Simulation summary

When an O atom (bonded to 3 Ga and 1 Zn; 3.22 Å from the defect) at interstitial H (charge -1; as a hydroxyl; nearest metals Ga at 2.5 Å, Ga at 2.6 Å, Ga at 2.6 Å, Ga at 2.6 Å and In at 2.6 Å) in a-In–Ga–Zn–O with cation ratio In:Ga:Zn = 1:2:1 is calculated with LAK on r²SCAN geometries (remark: such values missed their lab check; a learned potential made the glass; metals trap two of the electrons, and in HSE06 such forms are almost never as stable as charge +1), the quadrupole coupling C_Q of ¹⁷O is 2.53 MHz.
We ran LDA on r²SCAN+rVV10 geometries on a free-standing (001) film of 6 cation layers cut from polar orthorhombic (Pca21) HfO2 (polar axis c, with 2 × (OH⁻ added on the positive face and H⁺ added on the negative face) per 26 Å² cell, faces named by its polarization as cut) (remark: not checked against measurements; the film left that phase as it relaxed, and what it became depends on the search; sensitive to the arrangement of H) and found that its vacuum level at the polarization's positive face minus that at its negative face is 0.00 eV.
When the surface reaction Ru(PF2)2_ads → Ru(PF2)_ads + PF2_ads over Ru(0001) is calculated with harmonic transition-state theory on rev-vdW-DF2 (remark: this method missed its lab check on barriers; the saddle has no imaginary mode on a rigid slab), the log10 of the forward rate constant in s⁻¹ (200 °C) is 9.2, the log10 of the forward rate constant in s⁻¹ (300 °C) is 9.8, the log10 of the forward rate constant in s⁻¹ (400 °C) is 10.2 and the log10 of the backward rate constant in s⁻¹ (300 °C, per site at unit coverages) is 11.1.
When anatase TiO2 with 1 Ga for Ti and 1 Cl for O in 8 formula units (lowest arrangement found, stress-free, space group P1, the ideal anatase cell's axes a ≤ b, single domain at 0 K and fixed strain) is calculated with r²SCAN+rVV10 with PBEsol's Born charges and ε∞ (remark: this method missed its lab check), the permittivity between fields of ±1 MV/cm (along a) is 28.0, the polarization induced by 1 MV/cm (along a, in the stiffer sense) is 2.38 μC/cm², the energy density stored at 1 MV/cm (along a, in the stiffer sense) is 1.18 J/cm³, the polarization induced by 1 MV/cm (along a, in the softer sense) is 2.40 μC/cm² and the energy density stored at 1 MV/cm (along a, in the softer sense) is 1.20 J/cm³.
When As(i) in HfZrO4 in Cmmm, No. 65 is calculated with r²SCAN, the Bader charge of the As atom (defect charge +5) is 2.81 e, the Bader charge of the As atom (defect charge -1) is -0.31 e, the Bader charge of the As atom (defect charge -3) is -1.34 e, the Bader charge of the As atom (defect charge -4) is -1.42 e and the Bader charge of the As atom (defect charge -5) is -1.49 e.
When MoCl5 over a complete fcc-hollow H adlayer on Co(0001) (coverage 1.19 per nm², intact) is calculated with r²SCAN+rVV10 (remark: partly dissociated, with a bond stretched by over 18%), the deformation energy of the surface is 0.89 eV, the deformation energy of the adsorbate is 0.79 eV, the interaction energy of the deformed adsorbate and surface is -2.61 eV, the nonlocal dispersion term of the adsorption energy is -0.52 eV, the zero-point energy change on adsorption is 0.00 eV and the highest harmonic wavenumber of the adsorbate is 428 cm-1.
When the gas-phase EI fragmentation CoF2(OH) + e⁻ → [CoF(OH)]⁺ + F + 2e⁻ is calculated with PBE0-D3(BJ)//ωB97X-D3(BJ) (remark: not checked against measurements), the thermochemical threshold energy at 0 K is 13.14 eV.
When gaseous RhClBr (name: bromochlororhodium) is calculated with r²SCAN-D4//ωB97X-D3(BJ), the electronic energy of the doublet relative to the quartet is 0.51 eV.
We ran HSE06 ΔSCF on r²SCAN+rVV10 geometries on a Cl atom (bonded to Si of the surface) of reacted BCl3 (split into BCl2 (on O) and Cl (on Si)) on F-terminated amorphous SiO2 (4.1 F nm⁻²) (coverage 0.69 per nm²) (remark: its lab check passed, but had no case like this; one small patch, and a learned potential made the glass; the surface is metastable, as it has a lower form; other products may be lower) and found that its core-level Cl 2p3/2 binding energy (from the vacuum level of the adsorbate-free surface, calibrated to one measured line) is 206.05 eV.
When Ru3Sn7 in Im-3m (r2SCAN structure) is calculated with r²SCAN, the product ρλ of resistivity and mean free path (constant mean free path) is 25.6 ×10⁻¹⁶ Ω m².
When a Ga atom (neighbours O at 1.83, 1.84 and 1.87 Å; H at 1.65 Å; nearest metal Zn at 3.10 Å; 1.65 Å from the defect) at an O vacancy holding one H (charge +1; as H on metal; the missing O was bonded to 1 Ga and 2 Zn; nearest metals Ga at 1.9 Å, Zn at 2.1 Å, Zn at 2.2 Å, Zn at 3.0 Å and Ga at 3.0 Å) in InGaZnO4 in a low-density amorphous state at 5.24 g/cm³ is calculated with HSE06 on r²SCAN geometries (remark: such values missed their lab check; a learned potential made the glass; includes a lasting rearrangement of the glass), the quadrupole coupling C_Q of ⁷¹Ga is -15.0 MHz and the field-gradient asymmetry η is 0.45.
We ran transition-state theory on r²SCAN+rVV10 on the etch step NF3(g) → F (on 1 Ge) + NF2 (near the surface, with no covalent bond to it) (NF3 breaking its N-F bond) on bare Ge(111), with adatoms and rest atoms (2×2) (1.66 nm² cell) (remark: not checked against measurements; the path was followed in a higher electronic state) and found that its log10 of the rate of crossing the barrier in s⁻¹ (from the gas at 1 Torr, per free site, 25 °C) is -0.1, its log10 of the rate of crossing the barrier in s⁻¹ (from the gas at 1 Torr, per free site, 250 °C) is 1.1, its log10 of the rate of crossing the barrier in s⁻¹ (from the gas at 1 Torr, per free site, 600 °C) is 2.0, its log10 of the rate constant of crossing the barrier in s⁻¹ (from the adsorbed state, 25 °C) is 6.5 and its log10 of the rate constant of crossing the barrier in s⁻¹ (from the adsorbed state, 250 °C) is 9.0.
We ran ωB97M-V//ωB97X-D3(BJ) on the SiCl(NH2)2⁺ + NH2 + 2e⁻ channel in electron ionization of gas-phase SiCl(NH2)3 (remark: not checked against measurements) and found that its thermochemical threshold energy at 0 K is 10.89 eV.
We ran rev-vdW-DF2 on HCl adsorbed on Rh(111) with an Cl precoverage of 7.0 nm⁻² (1.01 nm² cell) and found that its net Bader charge on the adsorbate is -0.02 e, its work function change on adsorption is 0.41 eV and its highest harmonic wavenumber of the adsorbate is 2559 cm-1.
We ran r²SCAN-D4//ωB97X-D3(BJ) on the unimolecular gas-phase decomposition of Se(CF3)2 to Se(CF3) + CF3 (remark: not checked against measurements) and found that its bond dissociation energy at 0 K is 2.57 eV.
When Si-N bond scission by aqueous H3PO4 in Si(NH2)3-NHSi(NH2)3 (a model cluster for Si3N4) (3 further explicit waters, etchant at 1 mol/L, associative path) is calculated with LC-ωPBE-D3(BJ)/SMD//B3LYP-D4 (remark: this method missed its lab check), the Gibbs energy of the reactant complex relative to the separated reactants (25 °C) is -33.3 kJ/mol, the Gibbs energy of the first transition state relative to the separated reactants (Si-O forms, 25 °C) is -11.9 kJ/mol, the Gibbs energy of the first intermediate relative to the separated reactants (adduct, 25 °C) is -73.5 kJ/mol, the Gibbs energy of the second transition state relative to the separated reactants (H transfer, 25 °C) is -47.1 kJ/mol, the Gibbs energy of the second intermediate relative to the separated reactants (adduct, 25 °C) is -69.1 kJ/mol and the Gibbs energy of the third transition state relative to the separated reactants (Si-N breaks, 25 °C) is -52.5 kJ/mol.
We ran r²SCAN + Landauer transport on the P impurity in a Σ5(001) twist boundary of FCC Ir (substituting for Ir, 2.71 solute atoms per nm²) (remark: this method missed its lab check on pure metals' clean boundaries; the solute changed the boundary's structure; may not be converged) and found that its specific resistance added to the clean boundary's is 0.207 fΩ m², its specific resistance is 0.811 fΩ m², its mean electron reflection probability is 62.2 % and its Landauer conductance per area is 0.7668 ×10¹⁵ S/m².
We ran TASK on a near-interface C dangling bond with three Si neighbours in SiO2 on the polar 4H-SiC surfaces (0.9 Å into the 4H-SiC from interface 2, the C face, (000-1), of 4H-SiC against SiO2) (remark: one site in one model; the same calculation in HSE06 failed its lab check) and found that its effective correlation energy U (charge 0) is 1.78 eV.
We ran r²SCAN on an O atom (bonded to 1 Ga and 3 Zn; 3.52 Å from the defect) at an O vacancy (charge +2; the missing O was bonded to 1 In, 1 Ga and 2 Zn; nearest metals Zn at 1.8 Å, In at 2.3 Å, Zn at 2.5 Å, Zn at 3.0 Å and Ga at 3.1 Å) in a-In–Ga–Zn–O with cation ratio In:Ga:Zn = 1:1:2 (remark: such values missed their lab check; a learned potential made the glass; includes a lasting rearrangement of the glass) and found that its quadrupole coupling C_Q of ¹⁷O is -2.66 MHz and its field-gradient asymmetry η is 0.53.
When a single Ru atom adsorbed on the W(110) surface at a biaxial tensile strain of 3% is calculated with RPBE (remark: not checked against measurements), the hopping diffusion barrier in the easiest direction is 0.794 eV.
When InMe3 adsorbed on fluorinated α-Al2O3(0001), with 15.3 bridging F per nm² (coverage 0.73 per nm², intact) is calculated with RPBE-D3//r²SCAN+rVV10 (remark: not checked against measurements), the adsorption energy (negative if bound) is -0.48 eV.
When a Zn atom (bonded to 4 O at 1.89 to 2.06 Å) in a-In–Ga–Zn–O with cation ratio In:Ga:Zn = 3:1:2 (defect-free, quenched sample 1) is calculated with r²SCAN with semicore states (remark: such values missed their lab check; a learned potential made the glass), the quadrupole coupling C_Q of ⁶⁷Zn is -14.4 MHz.
When one Mo atom on free-standing pristine monolayer 1H-WS2 is calculated with r²SCAN+rVV10 (remark: this method missed its lab check), the energy relative to the free atom (at the transition state for passing through) is 2.31 eV and the energy relative to bulk Mo (at the transition state for passing through) is 8.30 eV.
We ran r²SCAN on copper substituted for silicon at the (114)[1-10] symmetrical tilt grain boundary in C11b-structured WSi2 (one solute atom per 0.82 nm²) (remark: not checked against measurements) and found that its Rice-Wang change in the work of separation per solute atom (negative if embrittling) (solute left where the cleavage finds it) is 0.90 eV, its change in the work of separation per area (solute left where the cleavage finds it) is 0.18 J/m² and its free-surface segregation energy from a substitutional site in bulk WSi2 (negative if bound) (solute left where the cleavage finds it) is -0.39 eV.